{"compound": "C", "space_group": "Fd-3m", "system": "stretched along [100] with all other stress components relaxed to a constant 4 GPa hydrostatic pressure, stress and strain in excess of their hydrostatic values", "method": "r²SCAN", "remark": "past the first instability in r2SCAN", "lateral strain normal to both the tensile axis and [010] at 32.5% elongation [%]": 1.6, "lateral strain normal to both the tensile axis and [010] at 35% elongation [%]": 2.1, "lateral strain normal to both the tensile axis and [010] at 37.5% elongation [%]": 2.5, "lateral strain normal to both the tensile axis and [010] at 40% elongation [%]": 3.1, "lateral strain normal to both the tensile axis and [010] at 42.5% elongation [%]": 3.4}
{"compound": "zinc blende GaAs", "system": "oxygen dopant on an arsenic site (O_As), charge 0, spin 1/2, about C3v symmetry, nucleus: As with 4 Ga at 2.44 to 2.46 Å, 2.46 Å from the atom with the most spin, mean of 3 alike", "method": "HSE06", "remark": "this charge is never the stable one; the isotropic part lacks core polarization; in a test radical the isotropic part was over 25% off the all-electron value", "isotropic hyperfine coupling to arsenic-75 [MHz]": 87.7, "axial hyperfine interaction parameter b for ⁷⁵As (where A∥ = a + 2b) [MHz]": 14.9}
{"compound": "5-fold site on the GaF3(01-12) surface", "system": "reaction Ga* + 3 F* + 3 SiCl4(g) → Ga vacancy + GaCl3(g) + 3 SiFCl3(g) at a top Ga atom (originally bonded to 5 F), 2.01 nm² surface cell", "method": "rev-vdW-DF2//r²SCAN+rVV10", "remark": "r2SCAN+rVV10 missed its lab check on which materials etch", "overall reaction energy per removed atom [eV]": 1.18}
{"compound": "β-Ga2O3 (C2/m) with Ge on 8.33% of the Ga sites (3.2×10²¹ cm⁻³)", "system": "periodic array of neutral dopants, site beside 4 O, at the undoped r2SCAN lattice, site symmetry m, no spin-orbit coupling", "method": "TASK on r²SCAN geometries", "remark": "the same calculation in HSE06 missed its lab check; another form is close in energy, and other methods may prefer it", "Moss–Burstein shift from rigid-band filling of the pure host to the same electron concentration [eV]": 1.821, "optical effective mass m*_opt from rigidly filling the undoped host's conduction band with as many electrons [m_0]": 0.597, "unscreened Drude plasma frequency of the pure host with equivalent rigid-band electron doping [eV]": 2.71}
{"compound": "Mo((CH3)3CN)2(N(CH3)2)2 adsorbed on Mo(110) precovered with 1.1 (CH3)3CN per nm²", "system": "1.75 nm² cell", "method": "rev-vdW-DF2", "remark": "an adsorbed state may be short-lived", "shortest bond from adsorbate Mo to surface Mo [Å]": 2.66, "minimum adsorbate–surface N–Mo distance [Å]": 1.98, "C–C bond length in the adsorbate [Å]": 1.54, "longest molybdenum-nitrogen bond length in the adsorbate [Å]": 2.18, "longest carbon-nitrogen bond length in the adsorbate [Å]": 1.49}
{"compound": "monoclinic HfO2", "system": "complex of a hydrogen interstitial defect and a nitrogen dopant on an oxygen site (H_i–N_O), O site type: 4 × Hf at mean 2.20 Å, spin polarization 1 μB at q = -1 and 0 μB at q = -2, metastable minimum used for q = -1", "method": "DD-r²SCAN", "remark": "one charge is never the lowest (negative U); the pair isn't bound at some charges", "ΔQ in the one-dimensional configuration coordinate diagram (-1/-2) [amu^½ Å]": 3.66, "ΔR_max between charge states -1 and -2 [Å]": 0.55}
{"compound": "α-cristobalite SiO2(101) surface with 4.9 single silanol groups per nm²", "system": "band of the O-H stretch of OH bonded to Hf (the lower in wavenumber of 2 such; one mode per cell) at the reacting site after the step Hf-O-H* + SiCl4 → Hf-O-SiCl3* + HCl (earlier: HfCl4 binds at O-H and loses Cl as HCl, then H2O replaces the grafted group's Cl with OH, releasing HCl (three times)), cell area 1.6 nm²", "method": "PBEsol", "remark": "such values missed their lab check in r2SCAN+rVV10; the product may have lower forms", "ν̃_harm [1/cm]": 3710}
{"compound": "gaseous PtOF2", "system": "name: difluorooxoplatinum", "method": "ωB97X-D3(BJ)", "Pt-O internuclear distance [Å]": 1.715, "distance from the platinum centre to a ligand fluorine atom [Å]": 1.895, "angle between two Pt–F bonds [deg]": 155, "F–Pt–O angle [deg]": 102}
{"compound": "WSi2", "space_group": "I4/mmm", "system": "vacancy-assisted nickel migration, Si-site substitutional–vacancy pair, vacancy also on the Si site", "method": "r²SCAN", "remark": "this method missed its lab check; may not be converged with the cell's size; a lower, disordered structure isn't counted", "E_a for diffusion at constant c_v [eV]": 0.91}
{"compound": "CH3C(CH2)O* dissociation to CH3C(CH)O* + H* at the (0001) surface of ruthenium", "method": "rev-vdW-DF2", "remark": "not checked against measurements", "ΔE of reaction with adsorbates at infinite separation [eV]": -0.35}
{"compound": "amorphous mixed oxide of indium, gallium and zinc in the atomic proportions 5:1:6", "system": "In atom (bonded to 6 O; 3.15 Å from the defect) at interstitial H (charge -1; as H on metal; nearest metals In at 1.9 Å, Zn at 1.9 Å, Zn at 3.0 Å, In at 3.1 Å and In at 3.3 Å)", "method": "r²SCAN", "remark": "such values missed their lab check, which had only other elements; a learned potential made the glass; usually not the lowest form at this charge", "¹¹⁵In NQCC (C_Q) [MHz]": -182, "quadrupolar asymmetry parameter η_Q": 0.55}
{"compound": "bare NiSi(010), in the setting Pnma, whose b is the shortest axis", "system": "Cl atom (bonded to Al, and to Si of the surface) of intact adsorbed AlCl3, coverage 0.89 per nm²", "method": "PBEsol ΔSCF on r²SCAN+rVV10 geometries", "remark": "its lab check passed, but had no case like this; the thin slab distorts; the surface is metastable, as it has a lower form", "Cl 2p3/2 core-level binding energy relative to E_F (calibrated against one experimental peak) [eV]": 199.49}
{"compound": "α-Al2O3", "system": "complex of a carbon dopant on an oxygen site and a carbon dopant on an aluminum site (C_O–C_Al), charge state +3", "method": "r²SCAN", "remark": "such values missed their lab check, which had only other elements", "initial-state shift in Al 2p core-electron binding energy (ΔCEBE) from its perfect-crystal value, for a single atom 2.4 Å from the defect center [eV]": 1.14, "initial-state Al 2p core-level binding-energy shift relative to the perfect crystal (single atom 2.9 Å from the defect center, lower value of the 2 inequivalent sites at that distance) [eV]": 1.41, "Al 2p BE shift vs. defect-free bulk in the initial-state approximation (single atom 2.9 Å from the defect centre, higher-valued of 2 environments at this distance) [eV]": 1.52, "initial-state shift in Al 2p core-electron binding energy (ΔCEBE) from its perfect-crystal value, for a single atom 3.0 Å from the defect center [eV]": 1.38, "initial-state shift in Al 2p core-electron binding energy (ΔCEBE) from its perfect-crystal value, for a single atom 3.1 Å from the defect center [eV]": 1.22, "initial-state shift in Al 2p core-electron binding energy (ΔCEBE) from its perfect-crystal value, for a single atom 3.5 Å from the defect center [eV]": 1.07}
{"compound": "gas-phase dissociative ionization e⁻ + GaMe2I → GaMe2⁺ + I + 2 e⁻", "method": "B2GP-PLYP-D3(BJ)//ωB97X-D3(BJ)", "remark": "not checked against measurements", "thermochemical threshold at 0 K [eV]": 9.35}
{"compound": "gas-phase reaction WCl5 + cyclo[CH2SiH2CH2SiH2] → W(CH2SiH2CH2SiH2Cl)Cl4", "system": "second reactant: a molecular model of a carbosilane ring of two Si; surface modeled: a low-k organosilicate", "method": "PW6B95-D3(BJ)//ωB97X-D3(BJ)", "remark": "not checked against measurements; strong spin-orbit coupling is left out", "ΔH_rxn at 298 K [kJ mol⁻¹]": -110.3}
{"compound": "Mn_3 on clean TiN(100)", "system": "lowest-energy isomer identified, without surface reaction", "method": "r²SCAN+rVV10", "remark": "this method missed its lab check; its magnetic state differs between methods", "energy per atom to break the cluster up completely into isolated adatoms on the surface [eV]": 0.60, "energy to remove one atom from the cluster as an isolated adatom [eV]": 0.93, "energy released per atom on forming the adsorbed cluster from free gas-phase atoms (positive if exothermic) [eV]": 2.21}
{"compound": "bare amorphous InGaZnO4", "system": "surface Zn atom (bonded to 3 O, and to Cl of the adsorbate; 1.8 Å below the adsorbate-free surface's top heavy atom) beside intact adsorbed SiH2Cl2, coverage 0.86 per nm²", "method": "r²SCAN on r²SCAN+rVV10 geometries", "remark": "one small patch, and a learned potential made the glass; at best metastable, as a reacted form is lower", "Bader effective charge of zinc in the ground state [e]": 1.26, "Q_Bader of Zn (final state, incl. core-hole charge) [e]": 1.85}
{"compound": "the reaction CNH2* → CNH* + H* on Si-terminated C54-TiSi2(111)", "method": "rev-vdW-DF2", "N-H separation at the saddle point for the dissociating bond [Å]": 1.52, "imaginary frequency of the transition state (magnitude, rigid slab) [1/cm]": 1076, "Bader charge on the adsorbate in the transition state (net) [e]": -1.80, "ZPE(TS) − ZPE(reactant state) [eV]": -0.18}
{"compound": "NiSi2", "space_group": "Fm-3m", "system": "randomly placed interstitial N atoms, 2.9 per 100 lattice sites", "method": "PBEsol", "N(E_F) [states/(eV atom)]": 0.28}
{"compound": "unsupported (001) nanosheet comprising 6 cationic layers of orthorhombic Pca21-Hf0.5Zr0.5O2", "system": "1 × (H⁺ attached to the negative side, Cl⁻ to the positive side) per 26 Å² cell, Hf and Zr occupying alternate planes, polar along c", "method": "r²SCAN+rVV10", "remark": "not checked against measurements", "distance between cation planes 1 and 2, counting from the positively polarised side [Å]": 2.362, "distance between cation planes 2 and 3, counting from the positively polarised side [Å]": 2.500, "distance between cation planes 3 and 4, counting from the positively polarised side [Å]": 2.511, "distance between cation planes 4 and 5, counting from the positively polarised side [Å]": 2.539, "distance between cation planes 5 and 6, counting from the positively polarised side [Å]": 2.498}
{"compound": "process e⁻ + InH(NH2)2 → InH(NH2)⁻ + NH2 (DEA, gas phase)", "method": "CCSD(T)//ωB97X-D3(BJ)", "remark": "not checked against measurements; a structure keeps a stray imaginary mode", "thermochemical threshold at 0 K [eV]": 1.63}
{"compound": "gas-phase dissociative electron attachment e⁻ + Cu(acac)(CO) → Cu(acac)⁻ + CO", "system": "acac: acetylacetonato", "method": "ωB97M-V//ωB97X-D3(BJ)", "remark": "not checked against measurements", "thermochemical threshold at 0 K [eV]": 1.10}
{"compound": "WCl5/CoSi2(111), clean surface, Si-Co-Si trilayer termination", "system": "molecular adsorption, coverage 0.91 nm⁻²", "method": "r²SCAN+rVV10", "remark": "at best metastable, as a reacted form is lower in r2SCAN+rVV10", "E_def,surf [eV]": 0.34, "ΔE_def of the adsorbate [eV]": 2.62, "adsorbate-surface interaction energy E_int at the adsorbed geometry [eV]": -5.37, "nonlocal correlation contribution to the adsorption energy (dispersion) [eV]": -0.73, "zero-point vibrational energy difference upon adsorption [eV]": 0.02, "maximum harmonic frequency of the adsorbate [1/cm]": 439}
{"compound": "reaction CN* → C* + N* on Mo/N-terminated β-Mo2N(001)", "method": "RPBE//rev-vdW-DF2", "remark": "not checked against measurements", "ΔE of reaction with adsorbates at infinite separation [eV]": -0.84}